formula; space group; functional; result
Sr2GaSi3; Pmm2, No. 25; r2SCAN; "n(Ga 4s) per atom summed over filled states 1.1; centre of gravity of the occupied Ga 4s states with respect to the Fermi energy -7.87 eV; n(Ga 4p) per atom summed over filled states 2.7; centre of gravity of the occupied Ga 4p states with respect to the Fermi energy -3.42 eV; n(Si 3p) per atom summed over filled states 3.3; centre of gravity of the occupied Si 3p states with respect to the Fermi energy -3.66 eV"
NiMn3O8; R-3m, No. 166; r²SCAN+U; "n(Ni 3d) per atom summed over filled states 8.0; nickel 3d band centre (filled states only, valence band top at zero) -3.57 eV; n(Mn 3d) per atom summed over filled states 4.8; manganese 3d band centre (filled states only, valence band top at zero) -3.59 eV; n(O 2p) per atom summed over filled states 4.8; oxygen 2p band centre (filled states only, valence band top at zero) -2.65 eV"